| Formula | Symmetry | Theory | Result |
|---|---|---|---|
| ZrFeGa5 | P4/mmm | revTPSS | electronic DOS in a window of about ±0.2 eV centered on the Fermi energy 0.352 states/eV per atom |
| Zr5C4 | R-3m, #166 | DFT (PBEsol) | enthalpy of formation -0.9 eV atom⁻¹ |